Formula, Symmetry, Method, Result, measured
AlF3, P41212, DD-r2SCANH, calculated electronic band gap 13.2 eV, AlF3 (R-3c): band gap 11.0 eV (approximate value)
BeCoW, Imma, r²SCAN, modulus of elasticity in shear 139 GPa; Young's modulus of elasticity 349 GPa, -
KCr3O8, C2/m, r2SCAN+U, modulus of elasticity in shear 22 GPa; Young's modulus of elasticity 54 GPa, -
V2Mn3Al, P-3m1, LDA, volume 11 Å³/atom, -